{"formula": "the aqueous conversion of [Hf(C6H5O7)(OH)(H2O)3] (distorted capped trigonal prismatic, singlet, ligand bound by 1 alcohol O and 2 carboxyl O, protonated at carboxyl O) to [Hf(C6H6O7)(OH)2(H2O)] (octahedral, singlet, ligand bound by 1 alcohol OH and 2 carboxyl O, protonated at carboxyl O and coordinated alcohol O)", "case": "balanced by liquid water; ligand, in any protonation state: citrate", "xc": "LC-ωPBE-D3(BJ)/SMD//B3LYP-D4 with no outer waters", "remark": "not checked against measurements", "standard Gibbs energy change (ΔG°, 25 °C) [kJ mol⁻¹]": 1.4}
{"formula": "the aqueous conversion of [MoO2(C4H4O5)(H2O)2] (distorted octahedral, singlet, ligand bound by 1 alcohol O and 1 carboxyl O, protonated at carboxyl O) to [MoO2(C4H5O5)(OH)] (octahedral, singlet, ligand bound by 1 alcohol OH and 2 carboxyl O, protonated at carboxyl O and coordinated alcohol O)", "case": "balanced by liquid water; ligand, in any protonation state: L-malate", "xc": "r2SCAN-D4/SMD//B3LYP-D4 with no outer waters", "remark": "not checked against measurements", "standard Gibbs energy change (ΔG°, 25 °C) [kJ mol⁻¹]": -1.0}
{"formula": "aqueous conversion of [Sb(C2H3O2)(OH)2(H2O)] (seesaw, singlet, ligand bound by 1 carboxyl O) to [Sb(C2H4O2)(OH)3] (seesaw, singlet, ligand bound by 1 carboxyl O, protonated at carboxyl O)", "case": "balanced by liquid water; ligand, in any protonation state: acetate", "xc": "ωB97M-V/SMD//B3LYP-D4 with no outer waters", "remark": "not checked against measurements", "standard Gibbs energy change (ΔG°, 25 °C) [kJ mol⁻¹]": 5.5}
{"formula": "the aqueous conversion of [TiO(C7H3NO4)(H2O)3] (pentagonal bipyramidal, singlet, ligand bound by 2 carboxyl O and 1 ring N) to [Ti(C7H3NO4)(OH)2] (trigonal bipyramidal, singlet, ligand bound by 2 carboxyl O and 1 ring N)", "case": "balanced by liquid water; ligand, in any protonation state: dipicolinate", "xc": "LC-ωPBE-D3(BJ)/SMD//B3LYP-D4 with no outer waters", "remark": "not checked against measurements", "standard Gibbs energy change (ΔG°, 25 °C) [kJ mol⁻¹]": 1.9}
{"formula": "the aqueous conversion of [Fe(C7H3NO4)(H2O)3]⁺ (distorted octahedral, sextet, ligand bound by 2 carboxyl O and 1 ring N) to [Fe(C7H3NO4)(H2O)4]⁺ (pentagonal bipyramidal, sextet, ligand bound by 2 carboxyl O and 1 ring N)", "case": "balanced by liquid water; ligand, in any protonation state: dipicolinate", "xc": "r2SCAN-D4/SMD//B3LYP-D4 with no outer waters", "remark": "not checked against measurements", "standard Gibbs energy change (ΔG°, 25 °C) [kJ mol⁻¹]": 8.4}
{"formula": "the aqueous conversion of [TiO(C2H4O2)(H2O)4]²⁺ (distorted octahedral, singlet, ligand bound by 1 carboxyl O, protonated at carboxyl O) to [TiO(C2H4O2)(H2O)5]²⁺ (pentagonal bipyramidal, singlet, ligand bound by 1 carboxyl O, protonated at carboxyl O)", "case": "balanced by liquid water; ligand, in any protonation state: acetate", "xc": "ωB97M-V/SMD//B3LYP-D4 with no outer waters", "remark": "not checked against measurements", "standard Gibbs energy change (ΔG°, 25 °C) [kJ mol⁻¹]": 30.4}
{"formula": "the aqueous conversion of [Ti(C4H5NO4)(OH)2(H2O)] (distorted octahedral, singlet, ligand bound by 1 amine N and 2 carboxyl O) to [Ti(C4H5NO4)(OH)2] (square pyramidal, singlet, ligand bound by 1 amine N and 2 carboxyl O)", "case": "balanced by liquid water; ligand, in any protonation state: iminodiacetate", "xc": "r2SCAN-D4/SMD//B3LYP-D4 with no outer waters", "remark": "not checked against measurements", "standard Gibbs energy change (ΔG°, 25 °C) [kJ mol⁻¹]": 9.2}
{"formula": "aqueous conversion of [Bi(NH3)(OH)(H2O)5]²⁺ (distorted pentagonal bipyramidal, singlet) to [Bi(NH3)(OH)(H2O)4]²⁺ (pentagonal pyramidal, singlet)", "case": "water in the balanced reaction taken as liquid", "xc": "ωB97M-V/SMD//B3LYP-D4 with no outer waters", "remark": "not checked against measurements", "standard Gibbs energy change (ΔG°, 25 °C) [kJ mol⁻¹]": -6.6}
{"formula": "aqueous conversion of [Fe(NO3)3(H2O)2] (pentagonal bipyramidal, sextet, ligand bound by 5 O) to [Fe(NO3)3(H2O)3] (pentagonal bipyramidal, sextet, ligand bound by 4 O)", "case": "balanced by liquid water; ligand, in any protonation state: nitrate", "xc": "LC-ωPBE-D3(BJ)/SMD//B3LYP-D4 with no outer waters", "remark": "not checked against measurements", "standard Gibbs energy change (ΔG°, 25 °C) [kJ mol⁻¹]": 20.6}
{"formula": "aqueous conversion of [NbO(C2H6O7P2)(OH)(H2O)2] (distorted octahedral, singlet, ligand bound by 2 phosphoryl O, protonated at alcohol O and phosphoryl O ×2) to [NbO(C2H6O7P2)(OH)(H2O)] (octahedral, singlet, ligand bound by 1 alcohol OH and 2 phosphoryl O, protonated at coordinated alcohol O and phosphoryl O ×2)", "case": "balanced by liquid water; ligand, in any protonation state: 1-hydroxyethane-1,1-diphosphonate", "xc": "r2SCAN-D4/SMD//B3LYP-D4 with no outer waters", "remark": "not checked against measurements", "standard Gibbs energy change (ΔG°, 25 °C) [kJ mol⁻¹]": 9.8}
{"formula": "the aqueous conversion of [Ru(NO3)(OH)(H2O)4] (octahedral, singlet, ligand bound by 1 O) to [Ru(NO3)(OH)(H2O)3] (octahedral, singlet, ligand bound by 2 O)", "case": "balanced by liquid water; ligand, in any protonation state: nitrate", "xc": "PBE0-D3(BJ)/SMD//B3LYP-D4 with no outer waters", "remark": "not checked against measurements", "standard Gibbs energy change (ΔG°, 25 °C) [kJ mol⁻¹]": 6.9}
{"formula": "aqueous conversion of [Co(C7H6N2)(H2O)5]²⁺ (octahedral, quartet, ligand bound by 1 ring N, protonated at ring N) to [Co(C7H6N2)(H2O)4]²⁺ (trigonal bipyramidal, quartet, ligand bound by 1 ring N, protonated at ring N)", "case": "balanced by liquid water; ligand, in any protonation state: benzimidazole", "xc": "r2SCAN-D4/SMD//B3LYP-D4 with no outer waters", "remark": "not checked against measurements", "standard Gibbs energy change (ΔG°, 25 °C) [kJ mol⁻¹]": 20.2}
{"formula": "the aqueous conversion of [VO(C6H5O2)(OH)2] (tetrahedral, singlet, ligand bound by 1 phenolic O, protonated at phenolic O) to [VO(C6H4O2)(OH)(H2O)2] (octahedral, singlet, ligand bound by 2 phenolic O)", "case": "balanced by liquid water; ligand, in any protonation state: catecholate", "xc": "LC-ωPBE-D3(BJ)/SMD//B3LYP-D4 with no outer waters", "remark": "not checked against measurements", "standard Gibbs energy change (ΔG°, 25 °C) [kJ mol⁻¹]": 33.0}
{"formula": "aqueous conversion of [Ru(C3H6NO2)(H2O)4]²⁺ (octahedral, doublet, ligand bound by 1 amine N and 1 carboxyl O) to [Ru(C3H7NO2)(OH)(H2O)4]²⁺ (octahedral, doublet, ligand bound by 1 carboxyl O, protonated at amine N)", "case": "balanced by liquid water; ligand, in any protonation state: β-alaninate", "xc": "PBE0-D3(BJ)/SMD//B3LYP-D4 with no outer waters", "remark": "not checked against measurements", "standard Gibbs energy change (ΔG°, 25 °C) [kJ mol⁻¹]": 14.6}
{"formula": "aqueous conversion of [SiO2F(OH)]²⁻ (tetrahedral, singlet) to [SiF(OH)5]²⁻ (octahedral, singlet)", "case": "water in the balanced reaction taken as liquid", "xc": "ωB97M-V/SMD//B3LYP-D4 with 12 explicit outer waters and a learned potential's vibrations", "remark": "not checked against measurements; unsure by about 10 kJ/mol", "standard Gibbs energy change (ΔG°, 25 °C) [kJ mol⁻¹]": 40.0}
{"formula": "aqueous conversion of [Cu(NH2OH)(H2O)3]⁺ (roughly seesaw, singlet, ligand bound by 1 amine N, protonated at O on N) to [Cu(NH2OH)(H2O)]⁺ (linear, singlet, ligand bound by 1 amine N, protonated at O on N)", "case": "balanced by liquid water; ligand, in any protonation state: hydroxylamine", "xc": "LC-ωPBE-D3(BJ)/SMD//B3LYP-D4 with no outer waters", "remark": "not checked against measurements", "standard Gibbs energy change (ΔG°, 25 °C) [kJ mol⁻¹]": -8.6}